DFT results

Task: estimate the DFT-PBE result for monoclinic WTa3C4 (space group C2/c, No. 15).
Answer: density of states within about 0.4 eV of the Fermi level 0.320 states/eV per atom

Task: estimate the DFT (LDA) result for orthorhombic PtCo3Si8 (space group Cmmm, No. 65) (under 4 GPa pressure).
Answer: density of states within about 0.4 eV of the Fermi level 0.285 states/eV per atom

Q: What does DFT-PBE give for Ti3C2Si MAX phase?
A: The density of states within about 0.4 eV of the Fermi level is 0.315 states/eV per atom.

Task: estimate the DFT-r2SCAN result for hexagonal Al3Ta2C4 (space group P63/mmc, No. 194) (ε_[1-100] = +1%, uniaxial).
Answer: density of states within about 0.4 eV of the Fermi level 0.131 states/eV per atom, energy relative to the unstrained cell 1.315 meV/atom and uniaxial stress, positive in tension 3.688 GPa